Simulation summary

rev-vdW-DF2//r2SCAN+rVV10 run on amorphous TiO2 with 4.1 OH per nm², reaction MoCl5 → MoCl4* + Cl* at a full inhibitor layer of acetylacetone (enol) (bound by Hacac + OH* → C5H7O2* + H2O; 2.0 per nm²), less one molecule per cell,, 1.46 nm² cell (remark: not checked against measurements; from a constrained structure, not a true saddle; one patch of a glass that a learned potential made; the true top may be higher) finished: transition-state energy relative to the separated reactants = -0.52 eV, ETS − EIS, with the adsorbed state as initial state (IS) = 0.50 eV, ΔETS, inhibited minus uninhibited surface, each at its best site = 0.58 eV
r2SCAN+rVV10 run on a-SiO2 with a surface OH coverage of 4.1 per nm², reaction [C4H7O2]* + MoO2Cl2 → Cl* + [C4H7O2]MoO2Cl at a full inhibitor layer of butanoic acid (bound by nPrCOOH + OH* → C4H7O2* + H2O; 3.4 per nm²), less one molecule per cell,, 1.45 nm² periodic slab model (remark: not checked against measurements; from a constrained structure, not a true saddle; one patch of a glass that a learned potential made; the slab has a lower form) finished: transition-state energy relative to the separated reactants = 0.76 eV, ETS − EIS, with the adsorbed state as initial state (IS) = 1.53 eV
rev-vdW-DF2//r2SCAN+rVV10 run on bare Cu(111), reaction Hf(NMe2)4 → Hf(NMe2)3* + NMe2* (Hf(NMe2)4 = tetrakis(dimethylamido)hafnium) at a full inhibitor layer of 1,3-dimethylimidazol-2-ylidene (bound by IMe → C5H7N2* + ½ H2; 3.4 per nm²), 1.48 nm² cell (remark: not checked against measurements; from a constrained structure, not a true saddle; the inhibitors move aside, over an unknown barrier) finished: transition-state energy relative to the separated reactants = 3.19 eV, ETS − EIS, with the adsorbed state as initial state (IS) = 3.80 eV
ωB97M-V//r2SCAN+rVV10 with a CCSD(T) cluster correction run on β-Si3N4(0001) with 6.0 Si-H and 6.0 NH per nm², reaction N-H* + SiMe3(NMe2) → N-SiMe3* + HNMe2 (SiMe3(NMe2) = (dimethylamino)trimethylsilane), 1.50 nm² cell (remark: r2SCAN+rVV10 missed its lab check on barriers) finished: transition-state energy relative to the separated reactants = 1.36 eV
rev-vdW-DF2//r2SCAN+rVV10 run on a-Al2O3 with a surface OH coverage of 7.2 per nm², reaction MoCl5 → MoCl4* + Cl* at a full inhibitor layer of 1,3-diisopropylimidazol-2-ylidene (bound by IiPr → IiPr*; 0.9 per nm²), 1.11 nm² periodic slab model (remark: not checked against measurements; from a constrained structure, not a true saddle; one patch of a glass that a learned potential made; the slab has a lower form) finished: transition-state energy relative to the separated reactants = -0.82 eV, ETS − EIS, with the adsorbed state as initial state (IS) = 1.06 eV, ΔETS, inhibited minus uninhibited surface, each at its best site = 0.60 eV
rev-vdW-DF2 on r2SCAN+rVV10 geometries run on amorphous organosilicate dielectric (SiCOH) with a CH2 bridge fraction of 0.25 (model composition Si32C16O48H32), reaction Si-C + H2 → Si-H + H-C of one molecule with one Si-C bond, one representative site, d(Si–C) = 1.87 Å, attacked Si bound to 1 O + 3 C, leaving C to 2 H + 2 Si, ∠Si–C–X = 109°, 110°, 116° (remark: barely checked against measurements; the glass is a bond-switching model; other bonds change too; probably about 0.2 eV too low, to judge by coupled cluster on molecules) finished: TS energy (relative to the isolated molecule and bare glass) = 3.01 eV, ΔE‡ relative to the molecule's lowest minimum beside the bond = 3.09 eV
HSE06-D3(BJ)//r2SCAN+rVV10 run on a-HfO2 with a surface OH coverage of 6.7 per nm², reaction [C5H7O2]* + HfCp2Cl2 → Cl* + [C5H7O2]Hf(C5H5)2Cl* (HfCp2Cl2 = dichlorobis(cyclopentadienyl)hafnium) at a full inhibitor layer of acetylacetone (enol) (bound by Hacac + OH* → C5H7O2* + H2O; 3.3 per nm²), 1.19 nm² periodic slab model (remark: not checked against measurements; from a constrained structure, not a true saddle; one patch of a glass that a learned potential made) finished: transition-state energy relative to the separated reactants = 1.47 eV, ETS − EIS, with the adsorbed state as initial state (IS) = 2.28 eV
r2SCAN+rVV10 run on Si(100)-(2×1), with one Cl on each dimer atom, reaction Si2H6 → SiH2(SiH3)* + H* (opening one of the surface's Si-Si bonds), 1.18 nm² cell (remark: this method missed its lab check on barriers; a higher saddle may lie on the way) finished: transition-state energy relative to the separated reactants = 1.92 eV